Simulation summary

At the transition-state theory with Eckart tunneling on PW6B95-D3(BJ)//ωB97X-D3(BJ) level, the gas-phase reaction NH3 + Si(CH3)(OSiH3)3 → CH4 + Si(NH2)(OSiH3)3 (second reactant: a molecular model of a methyl; surface modeled: a low-k organosilicate) (remark: not checked against measurements) shows a log₁₀ of the rate coefficient in cm³ molecule⁻¹ s⁻¹ at 100 °C in the high-pressure limit of -42.2, a log₁₀ of the rate coefficient in cm³ molecule⁻¹ s⁻¹ at 200 °C in the high-pressure limit of -36.2, a log₁₀ of the rate coefficient in cm³ molecule⁻¹ s⁻¹ at 300 °C in the high-pressure limit of -32.2 and a log₁₀ of the rate coefficient in cm³ molecule⁻¹ s⁻¹ at 400 °C in the high-pressure limit of -29.3. According to transition-state theory with Eckart tunneling on ωB97M-V//ωB97X-D3(BJ), the gas-phase reaction Si(CH3)2(N(CH3)2)2 + B(OH)(OSiH3)2 → Si(CH3)2(N(CH3)2)(OB(OSiH3)2) + HN(CH3)2 (second reactant: a molecular model of boron's hydroxyl; surface modeled: silica) (remark: not checked against measurements; part of the path wasn't followed, so the barrier may be higher) has a log₁₀ of the rate coefficient in cm³ molecule⁻¹ s⁻¹ at 100 °C in the high-pressure limit of -22.6, a log₁₀ of the rate coefficient in cm³ molecule⁻¹ s⁻¹ at 200 °C in the high-pressure limit of -21.3, a log₁₀ of the rate coefficient in cm³ molecule⁻¹ s⁻¹ at 300 °C in the high-pressure limit of -20.5 and a log₁₀ of the rate coefficient in cm³ molecule⁻¹ s⁻¹ at 400 °C in the high-pressure limit of -19.9. At the transition-state theory with Eckart tunneling on PBE0-D3(BJ)//ωB97X-D3(BJ) level, the gas-phase silylation Ru(Me-amd)2(CO)2 + SiH4 → Ru(Me-amd)(SiH3)(CO)2 + HMe-amd (HMe-amd: N,N'-dimethylacetamidine, Me-amd: N,N'-dimethylacetamidinate) (remark: not checked against measurements) shows a log₁₀ of the rate coefficient in cm³ molecule⁻¹ s⁻¹ at 100 °C in the high-pressure limit of -21.9, a log₁₀ of the rate coefficient in cm³ molecule⁻¹ s⁻¹ at 200 °C in the high-pressure limit of -20.3, a log₁₀ of the rate coefficient in cm³ molecule⁻¹ s⁻¹ at 300 °C in the high-pressure limit of -19.2 and a log₁₀ of the rate coefficient in cm³ molecule⁻¹ s⁻¹ at 400 °C in the high-pressure limit of -18.4. According to transition-state theory with Eckart tunneling on r²SCAN-D4//ωB97X-D3(BJ), the gas-phase silylation SiCl4 + SiH4 → SiH3SiCl3 + HCl (remark: not checked against measurements) has a log₁₀ of the rate coefficient in cm³ molecule⁻¹ s⁻¹ at 100 °C in the high-pressure limit of -46.9, a log₁₀ of the rate coefficient in cm³ molecule⁻¹ s⁻¹ at 200 °C in the high-pressure limit of -39.6, a log₁₀ of the rate coefficient in cm³ molecule⁻¹ s⁻¹ at 300 °C in the high-pressure limit of -34.8 and a log₁₀ of the rate coefficient in cm³ molecule⁻¹ s⁻¹ at 400 °C in the high-pressure limit of -31.4. At the transition-state theory with Eckart tunneling on PW6B95-D3(BJ)//ωB97X-D3(BJ) level, the gas-phase protolysis SiHCl3 + CH3CH(CH3)OH → SiHCl2OCH(CH3)2 + HCl (remark: the same calculation in ωB97M-V missed its lab check on rates) shows a log₁₀ of the rate coefficient in cm³ molecule⁻¹ s⁻¹ at 100 °C in the high-pressure limit of -21.4, a log₁₀ of the rate coefficient in cm³ molecule⁻¹ s⁻¹ at 200 °C in the high-pressure limit of -20.2, a log₁₀ of the rate coefficient in cm³ molecule⁻¹ s⁻¹ at 300 °C in the high-pressure limit of -19.4 and a log₁₀ of the rate coefficient in cm³ molecule⁻¹ s⁻¹ at 400 °C in the high-pressure limit of -18.8. At the transition-state theory with Eckart tunneling on PBE0-D3(BJ)//ωB97X-D3(BJ) level, the gas-phase reaction HfF4 + HCl → HfClF3 + HF (remark: the same calculation in ωB97M-V missed its lab check on rates) shows a log₁₀ of the rate coefficient in cm³ molecule⁻¹ s⁻¹ at 100 °C in the high-pressure limit of -13.8, a log₁₀ of the rate coefficient in cm³ molecule⁻¹ s⁻¹ at 200 °C in the high-pressure limit of -13.5, a log₁₀ of the rate coefficient in cm³ molecule⁻¹ s⁻¹ at 300 °C in the high-pressure limit of -13.3 and a log₁₀ of the rate coefficient in cm³ molecule⁻¹ s⁻¹ at 400 °C in the high-pressure limit of -13.2. According to transition-state theory with Eckart tunneling on PBE0-D3(BJ)//ωB97X-D3(BJ), the gas-phase silylation WF6 + SiHCl3 → W(SiCl3)F5 + HF (remark: not checked against measurements) has a log₁₀ of the rate coefficient in cm³ molecule⁻¹ s⁻¹ at 100 °C in the high-pressure limit of -44.7, a log₁₀ of the rate coefficient in cm³ molecule⁻¹ s⁻¹ at 200 °C in the high-pressure limit of -38.3, a log₁₀ of the rate coefficient in cm³ molecule⁻¹ s⁻¹ at 300 °C in the high-pressure limit of -34.1 and a log₁₀ of the rate coefficient in cm³ molecule⁻¹ s⁻¹ at 400 °C in the high-pressure limit of -31.1. According to transition-state theory with Eckart tunneling on PBE0-D3(BJ)//ωB97X-D3(BJ), the gas-phase reaction Al(CH3CH(CH3)O)(CH3)2 + SiH(OSiH3)3 → Al(Si(OSiH3)3)(CH3CH(CH3)O)(CH3) + CH4 (second reactant: a molecular model of a hydride; surface modeled: silica) (remark: not checked against measurements; another of the model's groups binds in the highest saddle, which may lie too low) has a log₁₀ of the rate coefficient in cm³ molecule⁻¹ s⁻¹ at 100 °C in the high-pressure limit of -34.0, a log₁₀ of the rate coefficient in cm³ molecule⁻¹ s⁻¹ at 200 °C in the high-pressure limit of -30.4, a log₁₀ of the rate coefficient in cm³ molecule⁻¹ s⁻¹ at 300 °C in the high-pressure limit of -28.0 and a log₁₀ of the rate coefficient in cm³ molecule⁻¹ s⁻¹ at 400 °C in the high-pressure limit of -26.2. According to transition-state theory with Eckart tunneling on PBE0-D3(BJ)//ωB97X-D3(BJ), the vapor-phase conversion of HfI4 and SiH2Cl2 into HfClI3 and SiH2ClI by exchange of ligands (remark: not checked against measurements) has a log₁₀ of the rate coefficient in cm³ molecule⁻¹ s⁻¹ at 100 °C in the high-pressure limit of -24.6, a log₁₀ of the rate coefficient in cm³ molecule⁻¹ s⁻¹ at 200 °C in the high-pressure limit of -22.5, a log₁₀ of the rate coefficient in cm³ molecule⁻¹ s⁻¹ at 300 °C in the high-pressure limit of -21.1 and a log₁₀ of the rate coefficient in cm³ molecule⁻¹ s⁻¹ at 400 °C in the high-pressure limit of -20.0. At the transition-state theory with Eckart tunneling on PW6B95-D3(BJ)//ωB97X-D3(BJ) level, the gas-phase ligand exchange TiF4 + Al(C2H5)3 → Ti(C2H5)F3 + Al(C2H5)2F (remark: not checked against measurements; overstated, as the saddle lies below the reactants) shows a log₁₀ of the rate coefficient in cm³ molecule⁻¹ s⁻¹ at 100 °C in the high-pressure limit of -9.5, a log₁₀ of the rate coefficient in cm³ molecule⁻¹ s⁻¹ at 200 °C in the high-pressure limit of -9.6, a log₁₀ of the rate coefficient in cm³ molecule⁻¹ s⁻¹ at 300 °C in the high-pressure limit of -9.9 and a log₁₀ of the rate coefficient in cm³ molecule⁻¹ s⁻¹ at 400 °C in the high-pressure limit of -10.5. According to transition-state theory with Eckart tunneling on PBE0-D3(BJ)//ωB97X-D3(BJ), the gas-phase reaction SnCl2 + HCOOH → Sn(HCOO)Cl + HCl (remark: the same calculation in ωB97M-V missed its lab check on rates) has a log₁₀ of the rate coefficient in cm³ molecule⁻¹ s⁻¹ at 100 °C in the high-pressure limit of -14.9, a log₁₀ of the rate coefficient in cm³ molecule⁻¹ s⁻¹ at 200 °C in the high-pressure limit of -14.8, a log₁₀ of the rate coefficient in cm³ molecule⁻¹ s⁻¹ at 300 °C in the high-pressure limit of -14.6 and a log₁₀ of the rate coefficient in cm³ molecule⁻¹ s⁻¹ at 400 °C in the high-pressure limit of -14.5. According to transition-state theory with Eckart tunneling on CCSD(T)//ωB97X-D3(BJ), the gas-phase reaction SiCl(CH3)3 + cyclo[NHSiH2NHSiH2] → Si(CH3)3(cyclo[NSiH2NHSiH2]) + HCl (second reactant: a molecular model of a silazane ring of two Si; surface modeled: silicon nitride) (remark: not checked against measurements; a structure keeps a stray imaginary mode) has a log₁₀ of the rate coefficient in cm³ molecule⁻¹ s⁻¹ at 100 °C in the high-pressure limit of -31.3, a log₁₀ of the rate coefficient in cm³ molecule⁻¹ s⁻¹ at 200 °C in the high-pressure limit of -28.0, a log₁₀ of the rate coefficient in cm³ molecule⁻¹ s⁻¹ at 300 °C in the high-pressure limit of -25.8 and a log₁₀ of the rate coefficient in cm³ molecule⁻¹ s⁻¹ at 400 °C in the high-pressure limit of -24.2. According to transition-state theory with Eckart tunneling on PW6B95-D3(BJ)//ωB97X-D3(BJ), the vapor-phase conversion of IrCl(CO)3 and Zn(C2H5)2 into Ir(C2H5)(CO)3 and Zn(C2H5)Cl by exchange of ligands (remark: not checked against measurements; overstated, as the saddle lies below the reactants) has a log₁₀ of the rate coefficient in cm³ molecule⁻¹ s⁻¹ at 100 °C in the high-pressure limit of -14.3, a log₁₀ of the rate coefficient in cm³ molecule⁻¹ s⁻¹ at 200 °C in the high-pressure limit of -14.7, a log₁₀ of the rate coefficient in cm³ molecule⁻¹ s⁻¹ at 300 °C in the high-pressure limit of -14.9 and a log₁₀ of the rate coefficient in cm³ molecule⁻¹ s⁻¹ at 400 °C in the high-pressure limit of -15.1. According to transition-state theory with Eckart tunneling on CCSD(T)//ωB97X-D3(BJ), the gas-phase oxidative addition of Si2H6 to RhCl(CO)2 to form Rh(SiH3)2Cl(CO)2 (remark: the same calculation in ωB97M-V missed its lab check on rates; in ωB97M-V at 300 °C it's limited by collisions, so only an upper bound; overstated, as the saddle lies below the reactants; may be far slower at low pressure; its basis overbinds saddles with such heavy atoms, so the barrier is probably too low) has a log₁₀ of the rate coefficient in cm³ molecule⁻¹ s⁻¹ at 100 °C in the high-pressure limit of -9.5, a log₁₀ of the rate coefficient in cm³ molecule⁻¹ s⁻¹ at 200 °C in the high-pressure limit of -9.4, a log₁₀ of the rate coefficient in cm³ molecule⁻¹ s⁻¹ at 300 °C in the high-pressure limit of -9.5 and a log₁₀ of the rate coefficient in cm³ molecule⁻¹ s⁻¹ at 400 °C in the high-pressure limit of -9.8. At the transition-state theory with Eckart tunneling on PW6B95-D3(BJ)//ωB97X-D3(BJ) level, the gas-phase reaction Ru(dmbd)(CO)2 + Si(NH2)4 → RuH(NHSi(NH2)3)(dmbd)(CO)2 (second reactant: a molecular model of an amino group; surface modeled: silicon nitride; dmbd: 2,3-dimethylbutadiene) (remark: not checked against measurements; the pair has a much lower bound form, so the molecule may stay on the site instead; part of the path wasn't followed, so the barrier may be higher) shows a log₁₀ of the rate coefficient in cm³ molecule⁻¹ s⁻¹ at 100 °C in the high-pressure limit of -27.6, a log₁₀ of the rate coefficient in cm³ molecule⁻¹ s⁻¹ at 200 °C in the high-pressure limit of -25.1, a log₁₀ of the rate coefficient in cm³ molecule⁻¹ s⁻¹ at 300 °C in the high-pressure limit of -23.5 and a log₁₀ of the rate coefficient in cm³ molecule⁻¹ s⁻¹ at 400 °C in the high-pressure limit of -22.3. According to transition-state theory with Eckart tunneling on PBE0-D3(BJ)//ωB97X-D3(BJ), the gas-phase reaction SiCl(CH3)3 + N2H4 → Si(CH3)3(NHNH2) + HCl (remark: the same calculation in ωB97M-V missed its lab check on rates) has a log₁₀ of the rate coefficient in cm³ molecule⁻¹ s⁻¹ at 100 °C in the high-pressure limit of -24.6, a log₁₀ of the rate coefficient in cm³ molecule⁻¹ s⁻¹ at 200 °C in the high-pressure limit of -22.5, a log₁₀ of the rate coefficient in cm³ molecule⁻¹ s⁻¹ at 300 °C in the high-pressure limit of -21.1 and a log₁₀ of the rate coefficient in cm³ molecule⁻¹ s⁻¹ at 400 °C in the high-pressure limit of -20.1.